First-principles data

With hybrid DFT (HSE06), we obtain for BaAgSeF (space group P4/nmm) a mean atomic volume of 22.6 Å3/atom. With DFT (r2SCAN), we obtain for antimony substituting for germanium in ordered Si0.5Ge0.5 (space group Pnnm) (1 in 16) a lattice constant a of 5.566 Å, a cell parameter along the b axis of 7.882 Å, a lattice parameter c of 3.937 Å, an average distance from the dopant site to its 4 nearest neighbors of 2.596 Å and a per-atom volume change ΔV/V0 of 1.305 %. Calculations on bromine substituting for tellurium (next to 3 In) in ordered In0.75Ga0.25Te0.25Se0.75 (space group Cm) (1 in 6) with PET-OMat-S+D3(BJ) (machine-learned potential) yield a substitution energy E_sub of -0.73 eV. Calculations on cadmium substituting for indium (site 2 of 3) in Ag2In5 (space group I4/mmm) (1 in 25) with DFT-LDA yield a DOS near EF (about ±0.4 eV) of 0.402 states/eV per atom. With hybrid DFT (HSE06), we obtain for a neutral copper vacancy defect in K2CuIrH6 (space group P-3m1) (60-atom cell) a calculated maximum bandgap in the neighbourhood of the Fermi energy of 2.717 eV, a calculated highest occupied to lowest unoccupied eigenvalue gap of 0.374 eV, a cell spin magnetic moment of 1 μ_B and a maximum site-projected spin moment of 0.563 μ_B. Calculations on RbSbO2 (space group C2/c) with hybrid DFT (HSE06) yield a lattice constant a of 8.040 Å, a cell parameter along the b axis of 9.377 Å, a lattice parameter c of 5.579 Å, a calculated density of 4.548 g/cm^3, an average nearest-neighbour interatomic distance of 2.176 Å and a cell angle beta (conventional cell) of 123.8 deg. With hybrid DFT (HSE06), we obtain for a neutral cadmium vacancy defect in CdPd3O4 (space group Pm-3n) (32-atom cell, from the pure elements) (remark: doubtful: it includes the strain energy of another functional's geometry) an energy of formation of 2.40 eV. With DFT (PBEsol), we obtain for the (010) surface of Hf2Co4Ga3 (space group C2/m) (6.4 Å film) a WF of 4.42 eV. Calculations on a neutral tantalum vacancy defect in Ba3Ta2O7 (space group I4/mmm) (24-atom cell) with DFT (r2SCAN) yield a DOS near EF (about ±0.4 eV) of 0.351 states/eV per atom. With SevenNet-0 (machine-learned potential), we obtain for Ce2PtRh5B2 (space group I4/mmm) an incompressibility of 190 GPa. Calculations on cadmium substituting for cobalt (14-fold site) in γ′-Co4N (3.12% Cd) with DFT (PBEsol) yield a DOS near EF (about ±0.4 eV) of 1.196 states/eV per atom, a DOS spin polarization near EF of -69.93 %, a cell spin magnetic moment of 45.77 μ_B and a maximum site-projected spin moment of 1.934 μ_B. With hybrid DFT (HSE06), we obtain for magnesium substituting for zinc in LaAu2Zn2 (space group I4/mmm) (1 in 10) a substitution energy E_sub of -0.24 eV.